Calculated properties

EAM (force field) predicts that NiCu2 in I4/mmm has a volume per atom of 11.5 Å^3/atom.
r²SCAN gives Pb$_4$ZnS$_3$Se$_2$ in R3m a volume per atom of 26.0 Å^3/atom.
PBEsol predicts that HfTiNi$_3$W in R3m has a volume per atom of 13.9 Å^3/atom.
PET-MAD-S 1.6+D3(BJ) (machine-learned potential) predicts that Na$_2$PtBr$_6$ in R$\bar{3}$ has a volume per atom of 27.2 Å^3/atom.